Computed values

r2SCAN+rVV10 predicts that CsScSe2 in No. 166 has an energy of formation of -1.86 eV per atom. DFT (r2SCAN) gives Sc6AlB10S2 in No. 187 an energy of formation of -0.95 eV per atom.